First-principles data

When P-3m1 HfSe2(0001) on R-3m RbHoSe2(0001) is calculated with r2SCAN+rVV10, the ideal work of separation is 0.368 J m⁻², the minimum atom–atom distance between film and substrate is 3.32 Å and the interfacial dipole is 3.38 eV.

When the cesium yttrium fluoride CsY2F7 (space group Cmmm) is calculated with r²SCAN, the rigidity modulus is 30 GPa and the Young modulus is 79 GPa.

We ran r2SCAN+rVV10 on Mo(100) [Im-3m]/CuGaSe2(110) [I-42d], lattice match 3 and found that its minimum atom–atom distance between film and substrate is 2.51 Å and its interfacial dipole is -0.656 eV.

We ran r2SCAN+rVV10 on the NaTaO3(120)/Sb(0001) interface and found that its interface distance d_int is 2.51 Å.